First-principles data

LDA gives Nb8Os (I4/mmm) a density of electronic states g(E) within roughly 0.2 eV on either side of the Fermi level of 0.982 states/eV per atom.
r2SCAN+rVV10 predicts that Ca2NiAu3Ga4 (P-4m2) (+3.6% isotropic strain within the (100) plane) has a V/N of 19.3 Å³ per atom.
HSE06+BSE gives Si2H2Cl4 (P21/c) ([001] axis strained by +1.5%, remaining dimensions unchanged) an exciton binding energy (lowest direct state) of 1.749 eV, a spectral position of the lowest-energy bright exciton of 4.103 eV and a refractive index at 589 nm including excitonic effects of 1.823.
MACE-MPA-0 (machine-learned potential) gives Hf2Nb3CrN6 (P3m1) a V/N of 10.8 Å³ per atom.